Within PBEsol, tetragonal Cs₂ZnF₄ (space group I4/mmm) (fixed Fr₂ZnF₄ cell) is found to have a calculated direct gap Eg,dir of 5.368 eV.
Within r2SCAN+SOC, cubic CaTiZnGa (space group F4̄3m) is found to have a magnetization M of 0.34 μB per atom.
tetragonal ZrRhAg₂ (space group I4/mmm) was studied in HSE06 (remark: without LO-TO splitting), where its highest optical phonon frequency at Γ equals 204 cm^-1.
orthorhombic ordered GaAs₀.₈P₀.₂ (space group Imm2) was studied in PET-OMat-S (machine-learned potential), where its modulus of rigidity (Hill average) equals 39.96 GPa, its Hill-averaged Young's modulus equals 98.83 GPa, its Poisson's ratio (Hill) equals 0.236, its empirical-model Hv equals 6.035 GPa, its longitudinal wave velocity of the polycrystalline aggregate equals 4.880 km/s and its transverse elastic wave velocity in the polycrystal equals 2.866 km/s.
rhombohedral ordered Sn₂.₅Si₀.₅C (space group R3m) was studied in r2SCAN, where its crystallographic density Dx equals 5.889 g/cc, its average nearest-neighbor distance equals 2.344 Å, its lattice constant a equals 3.584 Å, its c-axis lattice parameter equals 49.11 Å and its mean first-shell distance at the Sn site equals 2.596 Å.
Within DD-r2SCANH, monoclinic Cr₂AlGaS₆ (space group Cm) is found to have a largest single-site spin moment (m_max) of 2.952 μB.
orthorhombic TiPt₂ (space group Immm) was studied in r2SCAN+SOC, where its average DOS within approximately ±0.2 eV of the Fermi level equals 0.573 states/eV per atom and its avg. Fermi velocity vF equals 4.315 10⁵ m/s.
Within TPSS, hexagonal YNiAs (space group P6₃mc) (fixed YPdAs cell) is found to have an average DOS within approximately ±0.2 eV of the Fermi level of 0.399 states/eV per atom.
CsKAs2O4 (space group C2) was studied in r2SCAN, where its volume equals 20.3 A^3/atom.
trigonal FeMoAl (space group P3̄m1) was studied in EAM (force field) (remark: not the ground state; doubtful: it relaxed to a cell whose proportions differ from the given one's by over 8%), where its incompressibility equals 121 GPa.
ZnO2 (space group Pa-3) (-4.5% biaxial strain in the (001) plane) was studied in PBEsol, where its calculated direct gap Eg,dir equals 2.247 eV.
monoclinic NaGaSTe (space group Cc) was studied in LDA (remark: doubtful: it includes the strain energy of another functional's geometry), where its heat of formation equals -0.77 eV/atom.
Within PBEsol, monoclinic CuAl₂Se₃I (space group Cm) is found to have a Debye characteristic temperature from elastic data of 247.1 K.
Hf3Sn2SSe9 (space group P3m1) was studied in r2SCAN+rVV10+SOC, where its calculated band gap Eg equals 0.51 eV.
Within HSE06, rhombohedral NiB₄ (space group R3̄m) ((0001)-plane biaxial strain: +2%, cell clamped out of plane) is found to have an average DOS within approximately ±0.2 eV of the Fermi level of 0.109 states/eV per atom, a strain energy per atom of 9.557 meV/atom and a mean biaxial stress (tension positive) of 10.23 GPa.
Within LDA, AlVO4 (space group F-43m) (-2% biaxial strain in the (001) plane) (remark: without LO-TO splitting) is found to have a highest optical phonon frequency at Γ of 1064 cm^-1.
half-Heusler TiPtGe (space group F-43m) (+2% uniaxial strain along [111]) was studied in revPBE0, where its calculated direct gap Eg,dir equals 3.171 eV.
Within r2SCAN, orthorhombic Sc₂ZrAuCu₂Al₃ (space group Amm2) is found to have an electron-phonon resistivity at 300 K of 52.8 μΩ·cm.
rhombohedral AuGaO₂ (space group R3̄m) was studied in LDA, where its average DOS within approximately ±0.2 eV of the Fermi level equals 0.085 states/eV per atom.
Within r2SCAN+D3(BJ), orthorhombic ordered Zr₁.₅Ti₁.₅Te₂ (space group Amm2) (ε_[100] = -1%, uniaxial) is found to have a volume of 23.5 A^3/atom.
monoclinic Sc₂TaC₂ (space group C2/c) was studied in r2SCAN, where its heat of formation equals -0.78 eV/atom.
Experiment gives Ga2O3 (C2/m) a refractive index of 1.88 (single crystal, at 980 nm, higher of two values). orthorhombic Ga₂O₃ (gallia) (space group Pnma) was studied in HSE06+BSE, where its refractive index at 589 nm including excitonic effects equals 1.959.
Within HSE06, NbGa3 (space group I4/mmm) (-0.8% uniaxial strain along [001]) is found to have an average DOS within approximately ±0.2 eV of the Fermi level of 0.097 states/eV per atom, a strain energy per atom of 0.858 meV/atom and a uniaxial stress (+ tensile, − compressive) of -2.198 GPa.
Within PBEsol, monoclinic Cd₃HgSe₂STe (space group Cm) is found to have a minimum optical phonon frequency ω_min at the Γ point (imaginary modes negative) of 19.54 cm^-1.
IrPdCuGa (space group F-43m) (at 10 GPa) was studied in PET-OMat-S (machine-learned potential), where its minimum optical phonon frequency ω_min at the Γ point (imaginary modes negative) equals 159.4 cm^-1.
Within vdW-DF-cx, orthorhombic ordered Sr₀.₅Ca₀.₅Cd (space group Amm2) (remark: doubtful: it includes the strain energy of another functional's geometry) is found to have a heat of formation of -0.30 eV/atom.
Within HSE06, orthorhombic Co₂NbSi₂ (space group Fmmm) is found to have an average DOS within approximately ±0.4 eV of the Fermi level of 0.313 states/eV per atom and a highest Γ-point phonon frequency of the simulation cell of 561.3 cm^-1.
trigonal SnGe₆C (space group P3m1) (ε_[0001] = +1.5%, uniaxial) was studied in r2SCAN, where its volume equals 21.7 A^3/atom.
monoclinic BaAuAgSnGe (space group C2) was studied in HISS+SOC, where its calculated band gap Eg equals 0.00 eV.
orthorhombic Pt₂CuAl (space group Cmmm) was studied in LDA, where its heat of formation equals -0.66 eV/atom.
Z phase (TaCrN) ((001) in-plane biaxial strain of +0.75%) was studied in PBEsol (remark: without LO-TO splitting), where its highest optical phonon frequency at Γ equals 592 cm^-1.
orthorhombic MnFeCoSn (space group Pmmm) (fixed MnCoRuSn cell) was studied in MACE-MPA-0 (machine-learned potential) (remark: without LO-TO splitting), where its highest optical phonon frequency at Γ equals 228 cm^-1.